Computed values

Na2Mn2Si2O7 in #14 / r²SCAN+U / formation enthalpy -2.6 eV per atom
GaNbWS5 in #143 / r²SCAN+rVV10 / formation enthalpy -0.9 eV per atom
Ba2Ag(PO4)2 in #12 / r²SCAN / formation enthalpy -2.6 eV per atom
CaMgTe2 in #156 / r²SCAN+rVV10 / formation enthalpy -1.4 eV per atom
Rb3MnGa2O6(OH)4 in #3 / r²SCAN / formation enthalpy -1.6 eV per atom
Sr2La2Mn3AlSi4B12 in #5 / r²SCAN / formation enthalpy -0.5 eV per atom
Ti3WN4 in Pm-3m / r²SCAN / formation enthalpy -1.4 eV per atom
InMo3N5 in #38 / r²SCAN / formation enthalpy -0.3 eV per atom